r²SCAN run on Sr4YbF10 [I4/mmm] finished: states at Fermi level with spin-orbit coupling = 0.53 per eV per atom
r²SCAN run on La2Au3SnGe4 [P-4m2] finished: states at Fermi level with spin-orbit coupling = 0.36 per eV per atom
r²SCAN run on Ga₄InLa₂Pt₃ [P4̄m2] finished: states at Fermi level with spin-orbit coupling = 0.52 per eV per atom
r²SCAN run on As₄HfNi₃PdTiZr [Pm] finished: states at Fermi level with spin-orbit coupling = 0.12 per eV per atom
r²SCAN run on Sc6Pt5Al [P2/m] finished: states at Fermi level with spin-orbit coupling = 0.54 per eV per atom, cohesive energy with spin-orbit coupling = 5.61 eV/atom
r²SCAN run on Al₂Au₉Sr [I4₁/amd] finished: states at Fermi level with spin-orbit coupling = 0.33 per eV per atom
r2SCAN+rVV10 run on AsBi₂Se [R3̄m] finished: states at Fermi level with spin-orbit coupling = 0.44 per eV per atom
r2SCAN+rVV10 run on Bi₂PSeSr₆ [P2₁/c] finished: states at Fermi level with spin-orbit coupling = 0.28 per eV per atom
r²SCAN run on Au₂Pd₅V [Pbam] finished: states at Fermi level with spin-orbit coupling = 0.57 per eV per atom
r²SCAN run on Cr₂Li₃PaSe₆ [C2/m] finished: states at Fermi level with spin-orbit coupling = 0.29 per eV per atom
r2SCAN+U run on B₄Mn₃O₁₂Pb [R32] finished: states at Fermi level with spin-orbit coupling = 0.16 per eV per atom
r²SCAN run on Hf₂NPtTi [P4/mmm] finished: states at Fermi level with spin-orbit coupling = 0.52 per eV per atom, cohesive energy with spin-orbit coupling = 6.61 eV/atom
r2SCAN+rVV10 run on PtSe₄U [P2/m] finished: states at Fermi level with spin-orbit coupling = 0.44 per eV per atom
r²SCAN run on Ba₄Ir₃O₁₂Zn [R3̄m] finished: states at Fermi level with spin-orbit coupling = 0.54 per eV per atom
r²SCAN run on IrPt₆Zn [C2/m] finished: states at Fermi level with spin-orbit coupling = 1.14 per eV per atom, cohesive energy with spin-orbit coupling = 4.95 eV/atom
r2SCAN+rVV10 run on La4IrS3 [I4/mmm] finished: states at Fermi level with spin-orbit coupling = 0.96 per eV per atom, cohesive energy with spin-orbit coupling = 6.07 eV/atom